Simulation summary

Compound; System; Method; Remark; Molecular adsorption energy (negative if bound) [eV]
dried amorphous SiO2 surface exposing strained Si sites (free OH density 1.4 nm⁻²); "HfCl4 adsorbed on a full inhibitor layer of (dimethylamino)trimethylsilane (bound by SiMe3(NMe2) → SiC3H9* + C2H6N*; 0.7 per nm²), supercell area of 1.45 nm²"; r2SCAN+rVV10; "not checked against measurements; one patch of a glass that a learned potential made; the slab has a lower form"; -0.97
non-crystalline Si3N4 with 4.3 surface NH2 and 4.3 surface NH per square nanometer; "MoCl5 adsorbed on a full inhibitor layer of butyltrihydroxysilane (bound by Si(nBu)(OH)3 + NH2* → SiC4H11O3* + NH3; 3.4 per nm²), supercell area of 1.16 nm²"; rev-vdW-DF2//r2SCAN+rVV10; "not checked against measurements; its electronic state is in doubt; one patch of a glass that a learned potential made; the slab has a lower form"; -0.56
amorphous HfO2 with 6.7 OH/nm²; "H2O adsorbed on a full inhibitor layer of 2,2,6,6-tetramethyl-3,5-heptanedione (enol) (bound by Hthd + OH* → C11H19O2* + H2O; 1.7 per nm²), supercell area of 1.19 nm²"; HSE06-D3(BJ)//r2SCAN+rVV10; "r2SCAN+rVV10 missed its lab check on layers' densities and losses; one patch of a glass that a learned potential made"; -1.02
amorphous Ta2O5 with 4.7 OH/nm²; "MoCl5 adsorbed on a full inhibitor layer of trimethoxy(propyl)silane (bound by Si(nPr)(OMe)3 + H* → SiC5H13O2* + CH4O; 1.6 per nm²), supercell area of 1.27 nm²"; r2SCAN+rVV10; "not checked against measurements; one patch of a glass that a learned potential made; the slab has a lower form"; -1.19
bare Cu(111); "(cyclopentadienyl)trimethoxohafnium adsorbed on a full inhibitor layer of acetic acid (bound by AcOH → C2H3O2* + ½ H2; 6.7 per nm²), 1.48 nm² cell"; r2SCAN+rVV10; not checked against measurements; -0.50
amorphous Al2O3 with 7.2 OH/nm²; "H2 adsorbed on a full inhibitor layer of butyltrihydroxysilane (bound by Si(nBu)(OH)3 + OH* → SiC4H11O3* + H2O; 3.6 per nm²), supercell area of 1.11 nm²"; HSE06-D3(BJ)//r2SCAN+rVV10; "r2SCAN+rVV10 missed its lab check on layers' densities and losses; one patch of a glass that a learned potential made; the slab has a lower form"; -0.02
clean TiN(100); "MoO2Cl2 adsorbed on a full inhibitor layer of 1,2-ethanedithiol (bound by ethanedithiol → C2H5S2* + ½ H2; 3.4 per nm²), less one molecule per cell,, supercell area of 1.78 nm²"; optB88-vdW//r2SCAN+rVV10; "not checked against measurements; the reference layer relaxed to a lower form"; -2.85
bare (110) face of tungsten; "trichloro(cyclopentadienyl)hafnium adsorbed on a full inhibitor layer of aniline (bound by aniline → C6H6N* + ½ H2; 2.7 per nm²), less one molecule per cell,, supercell area of 1.48 nm²"; r2SCAN+rVV10; not checked against measurements; -1.86
bare (0001) face of ruthenium; "Si(NCO)4 adsorbed on a full inhibitor layer of (dimethylamino)trimethylsilane (bound by SiMe3(NMe2) → SiC5H14N* + ½ H2; 1.9 per nm²), less one molecule per cell,, supercell area of 1.57 nm²"; rev-vdW-DF2//r2SCAN+rVV10; not checked against measurements; -3.27
2×1 reconstruction of Si(100) with one OH and one H coadsorbed on each dimer and OH at the same end of every dimer in a row; MoCl5 adsorbed, supercell area of 1.18 nm²; r2SCAN+rVV10; "not checked against measurements; a lower, reacted state exists; includes a surface proton's move"; -1.67
hydroxylated hexagonal La2O3(0001), with 10.0 OH per nm²; MoO2Cl2 adsorbed, 1.20 nm² cell; optB88-vdW//r2SCAN+rVV10; "not checked against measurements; includes a surface proton's move; the slab has a lower form; the surface has many forms, and lower ones may exist"; -2.92
amorphous MoO3 with 4.1 OH per nm² (a model of molybdenum's native oxide), carrying the product of O-H* + Ru(EtCp)(NC4H4) → O-Ru(EtCp)* + pyrrole; H2 adsorbed, 1.46 nm² cell; rev-vdW-DF2//r2SCAN+rVV10; "not checked against measurements; one patch of a glass that a learned potential made; the precursor's own reaction is doubtful"; -0.10
disordered RuO2 on Ru(0001) with an OH density of 3.8 nm⁻² (ruthenium native-oxide model); "bis(ethylcyclopentadienyl)ruthenium adsorbed on a full inhibitor layer of aniline (bound by aniline + OH* → C6H6N* + H2O; 3.8 per nm²), supercell area of 1.57 nm²"; rev-vdW-DF2//r2SCAN+rVV10; "not checked against measurements; its electronic state is in doubt; one patch of a glass that a learned potential made"; -0.60
Cu2O(100) with 5.6 bridging OH per nm² (a model of copper's native oxide), carrying the product of O-H* + Mo(NtBu)2(NMe2)2 → O-Mo(NtBu)2(NMe2)* + HNMe2; H2 adsorbed, supercell area of 1.43 nm²; rev-vdW-DF2//r2SCAN+rVV10; not checked against measurements; -0.09
bare Mo(110); "MoF6 adsorbed on a full inhibitor layer of pyridine (bound by pyridine → C5H4N* + ½ H2; 4.6 per nm²), less one molecule per cell,, 1.54 nm² cell"; optB88-vdW//r2SCAN+rVV10; "not checked against measurements; the inhibitors move aside, over an unknown barrier"; -2.53